r²SCAN + transition-state theory with a kT/h prefactor predicts that an O vacancy near the interface of SiO2 on Si0.75Ge0.25(001) strained to Si (0.9 Å into the Si0.75Ge0.25 from interface 1, total charge 0, reaction: Si-Si + H2 → Si-H + H-Si) (remark: one path at one site in one model; not checked against measurements) has a log10 of the ZPE-corrected reverse rate constant in s⁻¹ at 125 °C of -11.9 and a log10 of the ZPE-corrected reverse rate constant in s⁻¹ at 400 °C of -1.5.